Simulation summary

Calculations on CdMg2O4Zn [P3m1, #156] (-1.2% (0001) biaxial strain) with r2SCAN yield a unit-cell parameter a of 3.285 Å, a lattice constant c of 10.88 Å, a ρ_calc of 4.742 g cm⁻³, a mean nearest-neighbor separation of 1.986 Å, a shortest bond length from Zn to its first coordination sphere of 1.961 Å and a longest Zn–neighbour distance in the first coordination sphere of 1.993 Å.